{"compound": "Cd3Se2Te(0 1 0) surface", "space_group": "Fdd2", "system": "13.2 Å slab", "method": "HSE06", "theoretical minimum direct energy gap [eV]": 1.946}